crystal  system  theory  remark  result
clean Ru(0001) surface  C atom (in C3H7Cl2Si; bonded to 2 H and 2 C) of reacted Si(nPr)Cl3 (split into C3H7Cl2Si (on Ru) and Cl (on Ru)), θ = 0.99 nm⁻²  r2SCAN ΔSCF on r2SCAN+rVV10 geometries  not checked against measurements; other products may be lower  core-level C 1s binding-energy shift (relative to C bonded to 2 H and 2 C in gaseous Si(nPr)Cl3, after adding the adsorbate-free surface's work function) -1.46 eV; initial-state part of the C 1s shift (relative to C bonded to 2 H and 2 C in gaseous Si(nPr)Cl3, after adding the adsorbate-free surface's work function) 0.37 eV; final-state (screening) part of the C 1s shift (relative to C bonded to 2 H and 2 C in gaseous Si(nPr)Cl3, after adding the adsorbate-free surface's work function) -1.83 eV
SiO2(101) (α-cristobalite, OSiMe3: 2.4 nm⁻², OH: 2.4 nm⁻²)  C atom (in a molecule with no bond to the surface; bonded to 3 H and C; 3.3 Å above the adsorbate-free surface's top heavy atom) of intact adsorbed acetylacetone (enol), θ = 0.61 nm⁻²  r2SCAN ΔSCF on r2SCAN+rVV10 geometries  not checked against measurements; one of several forms of this termination; at best metastable, as a reacted form is lower  E_B(C 1s) − E_B(C 1s of C bonded to 3 H and C in gaseous Hacac, 1.49 Å from its heavy neighbor) -0.13 eV; initial-state part of the C 1s shift (relative to C bonded to 3 H and C in gaseous Hacac, 1.49 Å from its heavy neighbour) 0.48 eV; final-state (screening) part of the C 1s shift (relative to C bonded to 3 H and C in gaseous Hacac, 1.49 Å from its heavy neighbour) -0.61 eV
OH- and H-passivated Si(100)-2×1 (one of each per dimer, OH lining one side of the row and H the other)  C atom (in C5H9N2, which has no bond to the surface; bonded to H, C and N; one of 2 alike) of reacted 1,3-dimethylimidazol-2-ylidene (turned into C5H9N2 (with H from the slab, with no bond to the surface)), θ = 0.85 nm⁻²  PBEsol ΔSCF on r2SCAN+rVV10 geometries  not checked against measurements; other products may be lower; less sure, as electrons probably drifted into a level that the hole pulls down  core-level C 1s binding-energy shift (relative to C bonded to H, C and N in gaseous IMe) 0.72 eV
TiSi2(001) (Strukturbericht C54, clean surface)  C atom (in C4H10N; bonded to 3 H and C, and to Ti of the surface) of reacted Ta(NtBu)(NEt2)3 (split into C12H29N3Ta (on Si and Ti) and C4H10N (on Si and Ti)), θ = 0.64 nm⁻²  PBEsol ΔSCF on r2SCAN+rVV10 geometries  not checked against measurements; the thin slab distorts; the surface is metastable, as it has a lower form; other products may be lower  core-level C 1s binding-energy shift (relative to C bonded to 3 H and C in gaseous Ta(NtBu)(NEt2)3, 1.53 Å from its heavy neighbour, after adding the adsorbate-free surface's work function) -1.15 eV
bare Mo(110)  C atom (bonded to 2 H, C and I) of intact adsorbed EtI, coverage 0.89 per nm²  PBEsol ΔSCF on r2SCAN+rVV10 geometries  not checked against measurements; at best metastable, as a reacted form is lower  core-level C 1s binding-energy shift (relative to C bonded to 2 H, C and I in gaseous EtI, after adding the adsorbate-free surface's work function) -3.05 eV
am-Al2O3 with a surface OH concentration of 7.2 per nm²  C atom (in CH2O; bonded to 2 H and O, and to O of the surface) of reacted HCHO (turned into CH3O2 (with OH from the slab, on Al)), θ = 0.90 nm⁻²  r2SCAN ΔSCF on r2SCAN+rVV10 geometries  not checked against measurements; one small patch, and a learned potential made the glass; the surface is metastable, as it has a lower form; other products may be lower  C 1s binding energy shift relative to C bonded to 2 H and O in gas-phase HCHO -1.96 eV; initial-state part of the C 1s shift (relative to C bonded to 2 H and O in gaseous HCHO) -0.26 eV; final-state (screening) part of the C 1s shift (relative to C bonded to 2 H and O in gaseous HCHO) -1.70 eV
clean (110)-oriented NiAl surface  C atom (bonded to 3 H and C; one of 3 alike) of intact adsorbed AlEt3, θ = 1.08 nm⁻²  PBEsol ΔSCF on r2SCAN+rVV10 geometries  not checked against measurements; the hole is probably overscreened in this small cell; a charge-transfer final state, so the main line may lie higher  core-level C 1s binding-energy shift (relative to C bonded to 3 H and C in gaseous AlEt3, after adding the adsorbate-free surface's work function) -1.06 eV
amorphous Si3N4 surface with 4.3 NH2 and 4.3 NH groups per nm²  C atom (bonded to H, N and C; one of 2 alike) of intact adsorbed pyridine, θ = 0.86 nm⁻²  HSE06 ΔSCF on r2SCAN+rVV10 geometries  not checked against measurements; one small patch, and a learned potential made the glass; the surface is metastable, as it has a lower form; less sure, as electrons probably drifted into a level that the hole pulls down  core-level C 1s binding-energy shift (relative to C bonded to H, N and C in gaseous pyridine) -1.09 eV
diamond (C)  O interstitial defect, charge 0, atom: C with 4 C at 1.46 to 1.55 Å, 3.2 Å from the defect  r2SCAN ΔSCF  such values missed their lab check  C 1s core-level shift (CLS) referenced to the ideal bulk crystal -0.25 eV; C 1s BE shift due to initial-state effects, relative to the perfect lattice -0.34 eV; screening contribution to the C 1s binding-energy shift with respect to the pristine crystal 0.09 eV
am-HfO2 with a surface OH concentration of 6.7 per nm²  C atom (bonded to 2 O and C) of intact adsorbed acetic acid, θ = 0.84 nm⁻²  r2SCAN ΔSCF on r2SCAN+rVV10 geometries  not checked against measurements; one small patch, and a learned potential made the glass; less sure, as electrons probably drifted into a level that the hole pulls down  chemical shift ΔE_b of the carbon 1s binding energy relative to carbon bonded to 2 oxygen atoms and to carbon in AcOH vapour -1.38 eV; relaxation contribution to the C 1s chemical shift, referenced to carbon bonded to 2 O and one C in the free AcOH molecule -2.04 eV
uncovered (111) face of CoSi2 with a terminal silicon–cobalt–silicon trilayer  C atom (in C8H21N2Si; bonded to 3 C and N; C-C 1.52 to 1.53 Å, C-N 1.52 Å) of reacted SiH2(NHtBu)2 (split into C8H21N2Si (on Co and Si) and H (on Co and Si)), θ = 0.91 nm⁻²  PBEsol ΔSCF on r2SCAN+rVV10 geometries  not checked against measurements; other products may be lower  core-level C 1s binding-energy shift (relative to C bonded to N and 3 C in gaseous SiH2(NHtBu)2, after adding the adsorbate-free surface's work function) -0.11 eV
hydroxylated wurtzite ZnO(0001), with 5.6 bridging OH per nm²  C atom (in C6H18HfN3; bonded to 3 H and N; one of 6 alike) of the adsorbed product of the step O-H* + Hf(NMe2)4 → O-Hf(NMe2)3* + HNMe2, coverage 0.92 per nm²  r2SCAN ΔSCF on r2SCAN+rVV10 geometries  not checked against measurements; the slab has an unscreened polarization field; the product may have lower forms  C 1s core-level shift with respect to C bound to 3 H and N in gas-phase Hf(NMe2)4 -1.94 eV; initial-state term of ΔE_B(C 1s), referenced to C coordinated to 3 H and N in the free Hf(NMe₂)₄ molecule -1.10 eV; ΔBE_final-state(C 1s) vs. C bonded to 3 H and N in Hf(NMe2)4(g) -0.84 eV